[DFT (r2SCAN)] Ag3Cu4Pt (R3m), (11-20) face, 6.8 Å thin film: electron work function = 4.37 eV
[DFT (LDA)] B1 HfN, (001) face, 13.5 Å thin film: electron work function = 2.55 eV [observed: HfN (Fm-3m): work function = 3.7 eV]